DFT (r2SCAN) predicts that Sr2Mn2SnO8 (space group C2/m) has a volume of 13.3 Å³/atom.
DFT (r2SCAN) predicts that MgCo2B2 (space group I4/mmm) has a volume of 9.6 Å³/atom.